α-quartz SiO2(10-10) with 7.6 vicinal silanols per nm², etch step (*O)2Si(OH)2 + H2O(g) + H2O(g) → (*O)Si(OH)3 + *OH + H2O(g) (H2O breaking the Si-O back bond, with a second H2O as the proton's relay; once the site has reacted with 1 H2O), 1.31 nm² cell by r2SCAN+rVV10 → zero-point energy correction to the barrier relative to the adsorbed reactant -0.04 eV, ZPE(TS) − ZPE(separated reactants) 0.19 eV, zero-point contribution to the pre-reaction co-adsorption energy of the two molecules 0.23 eV, ZPE correction to the reaction energy (separated reactants → separated products) 0.07 eV